First-principles data

[DFT (PBEsol)] In2CS (space group I-42d): V/N = 20.4 A^3/atom